| Compound | Symmetry | System | Theory | Remark | Result |
|---|---|---|---|---|---|
| Ag ad-cluster of 5 atoms on Si(111) with full H termination, one H to each top Si atom | - | minimum-energy configuration found, non-reacted with the surface | r2SCAN+rVV10 | this method missed its lab check; rests on an intact structure that is metastable against reacting with the surface; the flat form isn't level | dissociation energy for loss of one atom as an isolated adatom 1.40 eV |
| otherwise Cl-saturated Ge(001)(2×1) | - | reaction H* + H* → H2(g) (recombinative desorption) at the two atoms of one dimer (Ge-H and Sn-H), 2.56 nm² supercell | transition-state theory on r2SCAN+rVV10 | this method missed its lab check on barriers; the surface rearranged as it relaxed | log10 of k in 1/s for the activated step at a temperature of 300 °C -1.3; log10 of k in 1/s for the activated step at a temperature of 400 °C 1.0; log10 of k in 1/s for the activated step at a temperature of 500 °C 2.6 |
| copper | Fm-3m, No. 225 | aluminum on the copper sublattice at the γus configuration for (111) slip by 1/6[11-2] | PBEsol on r2SCAN geometries | not checked against measurements | ΔE_seg (site adjacent to the fault plane, nearest position, negative = segregation favored) -0.042 eV |
| adsorbate-free Ir(111) | - | C atom (bonded to 3 C and Pt) of intact adsorbed Pt(MeCp)Me3, adsorbed at a surface density of 0.98 × 10¹⁴ per cm² | PBEsol ΔSCF on r2SCAN+rVV10 geometries | its lab check passed, but had no case like this | C 1s XPS peak position on a Fermi-referenced binding-energy scale calibrated with one measured line 284.64 eV |
| gas-phase dissociation GaMe(OH2) → Ga(OH2) + CH3 | - | - | CCSD(T)//ωB97X-D3(BJ) | not checked against measurements | D_0 2.69 eV |
| amorphous multicomponent oxide with In, Ga and Zn cations in a mole ratio of 1:3:2 | - | Ga atom (bonded to 5 O; 3.74 Å from the defect) at an O vacancy (charge +2; the missing O was bonded to 2 In, 1 Ga and 1 Zn; nearest metals In at 2.1 Å, Ga at 2.2 Å, Zn at 2.5 Å, Zn at 3.6 Å and In at 3.6 Å) | HSE06 on r2SCAN geometries | such values missed their lab check; a learned potential made the glass; the sign means little, as η is near 1 | ⁷¹Ga quadrupole coupling constant (C_Q) -16.7 MHz |
| hydrogen-passivated Si0.5Ge0.5(100)-2×1 surface with a single H bonded to every dimer atom | - | etch step (*Si)2SiF2 + HF(g) + H2O(g) → (*Si)SiF3 + *SiH + H2O(g) (HF breaking the Si-Si back bond, with H2O as the proton's relay; once the site has reacted with 1 HF), central Si, starting bonds to F/F/Si/Si = 1.60/1.61/2.34/2.35 Å, dissociation of the 2.35 Å bond, 1.22 nm² per cell | transition-state theory on r2SCAN+rVV10 | this method missed its lab check on barriers; one random arrangement of the alloy | log₁₀ of the surface reaction rate constant k (s⁻¹) from the adsorbed state at 25 °C -8.6; log₁₀ of the surface reaction rate constant k (s⁻¹) from the adsorbed state at 250 °C -0.3; log₁₀ of the surface reaction rate constant k (s⁻¹) from the adsorbed state at 600 °C 4.1 |
| Cl-substituted (112)[1-10] STGB (Mo site) of C11b MoSi2 | - | solute concentration per unit boundary area: 4.89 nm⁻² | r2SCAN + Landauer transport | this method missed its lab check on pure metals' clean boundaries; the solute changed the boundary's structure; may not be converged; sensitive to the cell, as the crystal has few channels | change in specific resistance relative to the clean grain boundary 56.2 fΩ m²; area-specific resistance 71.1 fΩ m²; electron reflection coefficient R (mean) 90.2 %; Landauer conductance per unit area 0.01270 ×10¹⁵ S/m² |